First-principles data

Within DFT-r2SCAN, Sr2Pt5Si3 (#72) is found to have an unscreened Drude ħω_p of 3.30 eV, a smallest principal Drude plasma energy ħω_p of 2.15 eV, an energy of the lowest-lying plasmon of 13.37 eV, a plasmonic quality factor −ε1/ε2 at 633 nm of 0.53, a solar absorptance of an opaque sample of 39 % and a visible transmittance T_vis at a film thickness of 10 nm of 34 %.